Simulation summary

Q: What does r2SCAN+rVV10 give for a-Si$_{0.61}$Al$_{0.27}$B$_{0.12}$O$_{1.805}$ (remark: a learned potential made the glass)?
A: The Cahill–Pohl κ$_{min}$ at room temperature is 1.1 W/(m K), the high-temperature k$_{min}$ from the Cahill model is 1.2 W/(m K), the longitudinal acoustic velocity is 5.89 km/s and the transverse sound velocity is 3.46 km/s.

Task: estimate the r2SCAN+rVV10 result for a-Hf$_{0.59}$Nb$_{0.23}$Al$_{0.18}$O$_{2.025}$ (remark: a learned potential made the glass).
Answer: Cahill–Pohl κ$_{min}$ at room temperature 1.0 W/(m K), high-temperature k$_{min}$ from the Cahill model 1.2 W/(m K), longitudinal acoustic velocity 5.33 km/s and transverse sound velocity 2.77 km/s

Q: What does r2SCAN+rVV10 give for a-Ge$_{49}$S$_{36}$Sb$_{15}$ (remark: a learned potential made the glass; its conductivities tend to be high)?
A: The Cahill–Pohl κ$_{min}$ at room temperature is 0.47 W/(m K), the high-temperature k$_{min}$ from the Cahill model is 0.48 W/(m K), the longitudinal acoustic velocity is 3.44 km/s and the transverse sound velocity is 1.97 km/s.

Q: What does r2SCAN+rVV10 give for a-Hf$_{0.6}$Zr$_{0.28}$Al$_{0.12}$O$_{1.94}$ (remark: a learned potential made the glass)?
A: The Cahill–Pohl κ$_{min}$ at room temperature is 0.98 W/(m K), the high-temperature k$_{min}$ from the Cahill model is 1.1 W/(m K), the longitudinal acoustic velocity is 5.07 km/s and the transverse sound velocity is 2.68 km/s.

Q: What does r2SCAN+rVV10 give for a-B$_{0.46}$H$_{0.27}$N$_{0.27}$ (mass density 2.363 g cm⁻³) (remark: a learned potential made the glass; the glass is under strong stress)?
A: The Cahill–Pohl κ$_{min}$ at room temperature is 2.0 W/(m K), the high-temperature k$_{min}$ from the Cahill model is 4.1 W/(m K), the longitudinal acoustic velocity is 11.5 km/s and the transverse sound velocity is 6.74 km/s.

Task: estimate the r2SCAN+rVV10 result for a-Si$_{0.61}$Al$_{0.39}$O$_{x}$N$_{y}$ (N/(N+O) = 0.17) (remark: a learned potential made the glass).
Answer: Cahill–Pohl κ$_{min}$ at room temperature 1.3 W/(m K), high-temperature k$_{min}$ from the Cahill model 1.6 W/(m K), longitudinal acoustic velocity 7.16 km/s and transverse sound velocity 4.15 km/s

Q: What does r2SCAN+rVV10 give for a-B$_{0.37}$H$_{0.3}$N$_{0.25}$C$_{0.08}$ (mass density 2.038 g cm⁻³) (remark: a learned potential made the glass)?
A: The Cahill–Pohl κ$_{min}$ at room temperature is 1.9 W/(m K), the high-temperature k$_{min}$ from the Cahill model is 3.2 W/(m K), the longitudinal acoustic velocity is 10.1 km/s and the transverse sound velocity is 5.66 km/s.

Q: What does r2SCAN+rVV10 give for a-Zr$_{0.51}$Al$_{0.37}$La$_{0.12}$O$_{1.755}$ (remark: a learned potential made the glass)?
A: The Cahill–Pohl κ$_{min}$ at room temperature is 1.1 W/(m K), the high-temperature k$_{min}$ from the Cahill model is 1.3 W/(m K), the longitudinal acoustic velocity is 6.08 km/s and the transverse sound velocity is 3.15 km/s.

Task: estimate the r2SCAN+rVV10 result for a-Al$_{0.3}$Mg$_{0.28}$Si$_{0.27}$Zr$_{0.15}$O$_{x}$N$_{y}$ (N/(N+O) = 0.5) (remark: a learned potential made the glass).
Answer: Cahill–Pohl κ$_{min}$ at room temperature 1.3 W/(m K), high-temperature k$_{min}$ from the Cahill model 1.7 W/(m K), longitudinal acoustic velocity 7.62 km/s and transverse sound velocity 4.12 km/s

Task: estimate the r2SCAN+rVV10 result for a-Si$_{0.63}$Al$_{0.32}$Ca$_{0.05}$O$_{1.79}$ (remark: a learned potential made the glass).
Answer: Cahill–Pohl κ$_{min}$ at room temperature 1.1 W/(m K), high-temperature k$_{min}$ from the Cahill model 1.2 W/(m K), longitudinal acoustic velocity 6.08 km/s and transverse sound velocity 3.53 km/s

Q: What does r2SCAN+rVV10 give for a-Ti$_{0.91}$Si$_{0.09}$O$_{2}$ (remark: a learned potential made the glass)?
A: The Cahill–Pohl κ$_{min}$ at room temperature is 1.2 W/(m K), the high-temperature k$_{min}$ from the Cahill model is 1.5 W/(m K), the longitudinal acoustic velocity is 6.61 km/s and the transverse sound velocity is 3.60 km/s.

Task: estimate the r2SCAN+rVV10 result for a-B$_{25}$C$_{65}$N$_{10}$ (mass density 2.802 g cm⁻³) (remark: a learned potential made the glass).
Answer: Cahill–Pohl κ$_{min}$ at room temperature 1.9 W/(m K), high-temperature k$_{min}$ from the Cahill model 4.5 W/(m K), longitudinal acoustic velocity 13.5 km/s and transverse sound velocity 8.05 km/s

Q: What does r2SCAN+rVV10 give for a-Si$_{0.77}$Ti$_{0.23}$O$_{2}$ (remark: a learned potential made the glass)?
A: The Cahill–Pohl κ$_{min}$ at room temperature is 0.97 W/(m K), the high-temperature k$_{min}$ from the Cahill model is 1.1 W/(m K), the longitudinal acoustic velocity is 5.43 km/s and the transverse sound velocity is 3.21 km/s.

Q: What does r2SCAN+rVV10 give for a-Si$_{0.67}$Al$_{0.33}$O$_{x}$N$_{y}$ (N/(N+O) = 0.38) (remark: a learned potential made the glass)?
A: The Cahill–Pohl κ$_{min}$ at room temperature is 1.4 W/(m K), the high-temperature k$_{min}$ from the Cahill model is 1.9 W/(m K), the longitudinal acoustic velocity is 8.24 km/s and the transverse sound velocity is 4.69 km/s.

Task: estimate the r2SCAN+rVV10 result for a-Hf$_{0.58}$La$_{0.34}$Sr$_{0.08}$O$_{1.75}$ (remark: a learned potential made the glass).
Answer: Cahill–Pohl κ$_{min}$ at room temperature 0.78 W/(m K), high-temperature k$_{min}$ from the Cahill model 0.84 W/(m K), longitudinal acoustic velocity 4.44 km/s and transverse sound velocity 2.26 km/s

Q: What does r2SCAN+rVV10 give for a-As$_{31}$Se$_{52}$Te$_{17}$ (remark: a learned potential made the glass; its conductivities tend to be high)?
A: The Cahill–Pohl κ$_{min}$ at room temperature is 0.25 W/(m K), the high-temperature k$_{min}$ from the Cahill model is 0.25 W/(m K), the longitudinal acoustic velocity is 2.14 km/s and the transverse sound velocity is 1.13 km/s.

Q: What does r2SCAN+rVV10 give for a-As$_{21}$In$_{17}$Se$_{53}$Te$_{9}$ (remark: a learned potential made the glass; its conductivities tend to be high)?
A: The Cahill–Pohl κ$_{min}$ at room temperature is 0.31 W/(m K), the high-temperature k$_{min}$ from the Cahill model is 0.31 W/(m K), the longitudinal acoustic velocity is 2.54 km/s and the transverse sound velocity is 1.37 km/s.

Task: estimate the r2SCAN+rVV10 result for a-Ca$_{0.36}$Al$_{0.33}$Si$_{0.31}$O$_{1.475}$ (remark: a learned potential made the glass).
Answer: Cahill–Pohl κ$_{min}$ at room temperature 1.1 W/(m K), high-temperature k$_{min}$ from the Cahill model 1.3 W/(m K), longitudinal acoustic velocity 6.01 km/s and transverse sound velocity 3.32 km/s

Q: What does r2SCAN+rVV10 give for amorphous Ti75Bi25 oxide (remark: a learned potential made the glass)?
A: The Cahill–Pohl κ$_{min}$ at room temperature is 0.94 W/(m K), the high-temperature k$_{min}$ from the Cahill model is 1.1 W/(m K), the longitudinal acoustic velocity is 4.93 km/s and the transverse sound velocity is 2.64 km/s.

Q: What does r2SCAN+rVV10 give for a-As$_{30}$Se$_{45}$Te$_{25}$ (remark: a learned potential made the glass; its conductivities tend to be high)?
A: The Cahill–Pohl κ$_{min}$ at room temperature is 0.24 W/(m K), the high-temperature k$_{min}$ from the Cahill model is 0.25 W/(m K), the longitudinal acoustic velocity is 2.14 km/s and the transverse sound velocity is 1.13 km/s.

Q: What does r2SCAN+rVV10 give for a-Si$_{0.1}$B$_{0.35}$C$_{0.55}$ (mass density 2.907 g cm⁻³) (remark: a learned potential made the glass)?
A: The Cahill–Pohl κ$_{min}$ at room temperature is 1.9 W/(m K), the high-temperature k$_{min}$ from the Cahill model is 4.0 W/(m K), the longitudinal acoustic velocity is 12.7 km/s and the transverse sound velocity is 7.47 km/s.

Q: What does r2SCAN+rVV10 give for a-Ti$_{0.59}$Al$_{0.18}$Zr$_{0.18}$Si$_{0.05}$O$_{1.91}$ (remark: a learned potential made the glass)?
A: The Cahill–Pohl κ$_{min}$ at room temperature is 1.2 W/(m K), the high-temperature k$_{min}$ from the Cahill model is 1.4 W/(m K), the longitudinal acoustic velocity is 6.43 km/s and the transverse sound velocity is 3.37 km/s.

Q: What does r2SCAN+rVV10 give for a-Si$_{0.73}$H$_{0.27}$ (mass density 1.958 g cm⁻³) (remark: a learned potential made the glass)?
A: The Cahill–Pohl κ$_{min}$ at room temperature is 0.99 W/(m K), the high-temperature k$_{min}$ from the Cahill model is 1.1 W/(m K), the longitudinal acoustic velocity is 6.46 km/s and the transverse sound velocity is 3.76 km/s.

Task: estimate the r2SCAN+rVV10 result for a-B$_{0.51}$Ti$_{0.25}$Al$_{0.24}$O$_{1.625}$ (remark: a learned potential made the glass).
Answer: Cahill–Pohl κ$_{min}$ at room temperature 1.2 W/(m K), high-temperature k$_{min}$ from the Cahill model 1.4 W/(m K), longitudinal acoustic velocity 6.08 km/s and transverse sound velocity 3.34 km/s